First-principles data

ωB97M-V//ωB97X-D3(BJ) predicts that gaseous ReCl4I (remark: the singlet is spin-contaminated, so the true gap may be twice this; strong spin-orbit coupling is left out) has an energy of the singlet relative to the triplet of 32.4 kJ/mol.

r2SCAN-D4//ωB97X-D3(BJ) gives gaseous Ni((CH3)3CNH)Cl (remark: the singlet is spin-contaminated, so the true gap may be twice this) an energy of the singlet relative to the triplet of 40.0 kJ/mol.

r2SCAN-D4//ωB97X-D3(BJ) predicts that gaseous Rh(SiClF2)Cl2 has an energy of the singlet relative to the triplet of 16.4 kJ/mol.

PW6B95-D3(BJ)//ωB97X-D3(BJ) gives gaseous PtOCl2(CO)2 (remark: the singlet is spin-contaminated, so the true gap may be twice this; a species has a lower, rearranged form; strong spin-orbit coupling is left out) an energy of the singlet relative to the triplet of 8.0 kJ/mol.